Simulation summary

With harmonic transition-state theory on RPBE//rev-vdW-DF2, we obtain for the reaction SiH3CH3* → CH3* + SiH3* on Si-terminated C54-TiSi2(111) precovered with 17.6 Ti per nm² (1.36 nm² cell) (remark: the barrier may be far too high, as the path may not begin at the reactant's lowest pose; the program warned about an electronic state; the path may rise further; only an estimate, as no saddle converged; further bonds break past the saddle) a log10 of the reaction probability per collision from the gas (300 °C) of -3.8.

With HSE06 on r²SCAN geometries, we obtain for V-doped InGaZnO₄ (R3m, 11.1% of Zn sites substituted, 1.4×10²¹ cm⁻³) (layered Ga/Zn ordering, periodically repeated neutral impurities, r2SCAN lattice of the pure host crystal, spin-orbit coupling not included) (remark: not checked against measurements) a Fermi level above the conduction band edge (undoped host with as many electrons in rigid bands) of 1.329 eV and a density of states at the Fermi level (undoped host with as many electrons in rigid bands) of 2e+21 per eV per cm³.

With ωB97M-V//ωB97X-D3(BJ), we obtain for the protonolysis reaction MoI₄ + (CH₃)₂NNH₂ → Mo(CH₃N(CH₃)NH)I3 + HI in the gas phase a Eckart tunneling factor at the highest transition state (100 °C) of 1, a Eckart tunneling factor at the highest transition state (200 °C) of 1, a Eckart tunneling factor at the highest transition state (300 °C) of 1 and a Eckart tunneling factor at the highest transition state (400 °C) of 1.

Calculations on the reaction SiH2F2* → SiHF2* + H* on Si-terminated HfSi(210) (axes b < c < a) with RPBE//rev-vdW-DF2 (remark: the top lies below the separated reactants or products) yield an activation barrier from the adsorbed reactant of 0.32 eV and an energy of the transition state relative to the gas-phase reactant of -0.37 eV.